DFT results

compound & space group & system & theory & remark & result \\
\hline
amorphous Si$_{3}$N$_{4}$ with 4.3 NH$_{2}$/nm² and 4.3 NH/nm² & - & band of the Si-N stretch of NH2 bonded to Hf and Si (one mode per cell) at the reacting site after the step N-H* + HfCl4 → N-HfCl3* + HCl, 1.2 nm² cell & rev-vdW-DF2 & one small patch, and a learned potential made the glass; the product may have lower forms & mean internuclear distance r of the bonds taking part in the stretch 1.786 Å \\
hydroxylated ($\bar{1}$11) surface of monoclinic HfO$_{2}$, bearing 2.3 terminal and 2.3 bridging OH groups per square nanometre & - & reaction O-H* + O-Hf(OtBu)3* → (O)2Hf(OtBu)2* + tBuOH (later ligand exchange; following O-H* + Hf(OtBu)4 → O-Hf(OtBu)3* + tBuOH; the grafted Hf is bonded to two O of the surface), 1.31 nm² cell & r²SCAN+rVV10 & the saddle may be that of another motion & zero-point correction to the activation barrier -0.01 eV \\
4H-SiC & P6$_{3}$mc & iridium on the silicon site, 4H polytype, charge 0, spin 1/2, on the hexagonal site of Si, about Cs symmetry, nucleus: C with 4 Si at 1.88 to 1.89 Å, 4.76 Å from the atom with the most spin, mean of 2 alike & PBEsol on HSE06 geometries & - & ¹³C Fermi contact term a 20.0 MHz; anisotropic ¹³C HFC A$_{aniso}$ (A∥ = A$_{iso}$ + 2A_aniso) 1.59 MHz; integrated spin magnetization in the atom's Voronoi volume 0.018 electrons \\
lone Ni adatom on biaxially stretched single-layer MoS$_{2}$ (3% tensile strain) & - & - & transition-state theory on HSE06//r²SCAN+rVV10 with r²SCAN+rVV10's prefactor & the same calculation in r2SCAN+rVV10 missed its lab check on barriers & hop frequency per pathway in the easiest direction at 25 °C 8.3 s⁻¹; hop frequency per pathway in the easiest direction at 100 °C 1900 s⁻¹; hop frequency per pathway in the easiest direction at 250 °C 940000 s⁻¹; hop frequency per pathway in the easiest direction at 400 °C 2.9e+07 s⁻¹ \\